DFT results

BaScSe2F in No. 123 by GGA-PBEsol => atomic volume 23.2 Å³/atom
ordered Mg0.4Cd0.2Zn0.4Te in No. 119 by GGA-PBEsol => computed minimum vertical band gap 1.337 eV
TiVRuC in No. 164 by optB86b-vdW => enthalpy of formation -0.52 eV atom⁻¹
CaRhAlSi2 in No. 119 by MACE-MPA-0 (machine-learned potential) => K0 114 GPa